Simulation summary

formula & space group & functional & remark & result \\
\hline
Tl$_2$MgCr$_3$F$_{12}$ & R$\bar{3}$m & DFT-HSE06 & - & sizes of the largest moments within atomic spheres (Cr) 2.69 μB \\
Li2MnIrO6 & C2 & DFT-HSE06 & - & sizes of the largest moments within atomic spheres (Mn) 2.63 μB; sizes of the largest moments within atomic spheres (Ir) 1.16 μB; sizes of the largest moments within atomic spheres (O) 0.23 μB \\
C$_6$H$_{12}$CuN$_2$O$_8$ & Fdd2 & DFT-HSE06 & - & sizes of the largest moments within atomic spheres (Cu) 0.78 μB \\
InCr(BF$_4$)$_2$ & C2/m & DFT-HSE06 & - & sizes of the largest moments within atomic spheres (Cr) 3.65 μB \\
KNiRhBr$_6$ & P312 & DFT-HSE06 & - & sizes of the largest moments within atomic spheres (Ni) 1.65 μB \\
Sr$_5$AgO$_6$ & C2/m & DFT-HSE06 & - & sizes of the largest moments within atomic spheres (Ag) 0.35 μB; sizes of the largest moments within atomic spheres (O) 0.18 μB \\
K$_2$Fe(CO$_3$)$_2$ & C2/m & DFT-HSE06 & - & sizes of the largest moments within atomic spheres (Fe) 3.50 μB \\
C$_{13}$H$_{16}$ClCuN$_3$O$_3$ & P$\bar{1}$ & DFT-HSE06 & - & sizes of the largest moments within atomic spheres (Cu) 0.73 μB \\
NaNpO$_2$(AsO$_4$) & P$\bar{1}$ & DFT-HSE06 & - & sizes of the largest moments within atomic spheres (Np) 0.82 μB \\
Sr$_2$CuO$_2$(CO$_3$) & I$\bar{4}$2m & DFT-HSE06 & - & sizes of the largest moments within atomic spheres (Cu) 0.68 μB \\
LiPdCrO$_4$ & Imma & DFT-HSE06 & - & sizes of the largest moments within atomic spheres (Cr) 2.44 μB \\
AgV$_2$(PO$_4$)(P$_2$O$_7$) & C2/c & DFT-HSE06 & - & sizes of the largest moments within atomic spheres (V) 1.51 μB \\
CaCr$_2$F$_{10}$ & C2 & DFT-HSE06 & - & sizes of the largest moments within atomic spheres (Cr) 1.57 μB \\
TlHg2MoF6 & Immm & DFT-HSE06 & - & sizes of the largest moments within atomic spheres (Mo) 0.53 μB \\
KLa$_2$PtO$_5$ & P4/mbm & DFT-HSE06 & - & sizes of the largest moments within atomic spheres (Pt) 0.45 μB \\
Sr$_2$Pb$_2$CuFeO$_6$ & Pmc2$_1$ & DFT-HSE06 & - & sizes of the largest moments within atomic spheres (Fe) 3.91 μB \\
YRhF7 & P21/c, #14 & DFT-HSE06 & - & sizes of the largest moments within atomic spheres (Rh) 0.61 μB \\
CsCuMn$_2$Cl$_8$ & P$\bar{3}$ & DFT-HSE06 & - & sizes of the largest moments within atomic spheres (Mn) 4.20 μB; sizes of the largest moments within atomic spheres (Cu) 0.76 μB; sizes of the largest moments within atomic spheres (Cl) 0.10 μB \\
FeW3(PO4)6 & P1 & DFT-HSE06 & - & sizes of the largest moments within atomic spheres (Fe) 4.13 μB; sizes of the largest moments within atomic spheres (W) 0.43 μB \\
NaNdCu$_2$F$_8$ & I422 & DFT-HSE06 & 4f moments left out & sizes of the largest moments within atomic spheres (Cu) 0.81 μB \\
LaCu7O12 & Im-3 & DFT-HSE06 & - & sizes of the largest moments within atomic spheres (Cu) 1.03 μB \\
NiC$_4$O$_4$·6H$_2$O & P2$_1$/c & DFT-HSE06 & - & sizes of the largest moments within atomic spheres (Ni) 1.74 μB \\
Sr2TiMoO6 & C2/m, #12 & DFT-HSE06 & - & sizes of the largest moments within atomic spheres (Mo) 0.98 μB \\
CuHPO$_3$·2H$_2$O & P2$_1$2$_1$2$_1$ & DFT-HSE06 & - & sizes of the largest moments within atomic spheres (Cu) 0.79 μB \\